DFT results

Compound, Symmetry, Theory, Volume [Å³/atom]
MgAs2, I4122, DFT (PBEsol), 24
CaGeO, P4/nmm, r2SCAN meta-GGA, 17
CsZnInBr₂Cl₄, C2, PET-OMat-S (machine-learned potential), 35
MgSnF6, R-3, DFT (PBEsol), 11